Calculations on antimony on Si sites in the tetragonal MoSi2(110) / Ta-terminated WC-type TaN(0001) coincidence interface (Si-site substitutional solute 3.4 Å off the interface plane, 1 solute per 0.71 nm², 4:9 surface-cell ratio, 0.1° in-plane rotation, TaN under 2.8% and 2.5% strain) with r2SCAN meta-GGA (remark: not checked against measurements; an idealized interface, with no sites tried inside the TaN) yield an energy change on moving the solute from a substitutional site in bulk MoSi2 to the segregation site of -0.13 eV.